DFT results

rhombohedral CrAgTl2I6 [R3] by r²SCAN+U+rVV10 => number of electrons in occupied 6s states per Tl atom 2.0, normalized first moment of the occupied Tl 6s projected density of states about the VBM -4.24 eV, number of electrons in occupied 6p states per Tl atom 1.0, number of electrons in occupied 4d states per Ag atom 9.9, normalized first moment of the occupied Ag 4d projected density of states about the VBM -3.40 eV, number of electrons in occupied 3d states per Cr atom 4.7
tetragonal Sc6Y2O [I4/mmm] by r2SCAN => number of electrons in occupied 4d states per Y atom 2.3, centre of gravity of the occupied Y 4d states with respect to the Fermi energy -0.84 eV, number of electrons in occupied 3d states per Sc atom 1.7, centre of gravity of the occupied Sc 3d states with respect to the Fermi energy -0.79 eV, number of electrons in occupied 2p states per O atom 5.0, centre of gravity of the occupied O 2p states with respect to the Fermi energy -6.26 eV